Formula & Space group & Method & Result \\
\hline
Sr2CoRhO5 & Cmc21 & r2SCAN+U shifted to the HSE06 gap & n (E ∥ a, λ = 589 nm) 2.78; refractive index n along [010] at λ = 589 nm 3.24; RI at 589 nm (along c) 2.53 \\
BaLa$_2$ScO$_5$ & Immm, no. 71 & HSE06 hybrid DFT & theoretical VBM–CBM gap 0.00 eV \\
Hf$_2$TiSe$_6$ & C2/m, no. 12 & HSE06 hybrid DFT & theoretical lowest direct bandgap 0.67 eV; theoretical E$_{gap}$ with SO coupling 0.40 eV; theoretical minimum direct band gap with spin-orbit coupling 0.47 eV \\
La$_4$PdSn$_8$ & Pmm2, no. 25 & r2SCAN meta-GGA & 5s orbital population per Sn atom (occupied states) 1.4; barycentre of the filled part of the Sn 5s band referenced to the Fermi energy -7.02 eV; 5p orbital population per Sn atom (occupied states) 2.6; barycentre of the filled part of the Sn 5p band referenced to the Fermi energy -2.10 eV \\